At the r2SCAN meta-GGA level, the recoil ejection of I from the surface of Si(100)-(2×1), with one H on each dimer atom, then modified (H replaced by I: 5.1 per nm²) (kick along the outward normal to the I atom, which has 1 I-Si bond to the surface and is outermost, 1.18 nm² cell at 0 K) (remark: Bader's method divides the host's own bonds unreliably) shows a mean Bader charge of the Si bonded to it (before the kick) of 0.51 e.